## Si(100)-(2×1), with one OH and one H on each dimer, and every OH on the same side of the row, gain peak (mostly the N-C stretch of CH3 bonded to N; the higher in wavenumber of 2 such) in the infrared difference spectrum (after less before, reacting groups only, field normal to the surface, 20 cm-1 line width) of the step O-H* + Hf(NEtMe)4 → O-Hf(NEtMe)3* + HNEtMe, 1.2 nm² cell
r2SCAN+rVV10 results
remark: not checked against measurements; this method's intensities are noisy on Si and Ge, and weak ones by twofold or more; the product may have lower forms
infrared intensity gained (per cell, as that of one line of the same height): 24 km/mol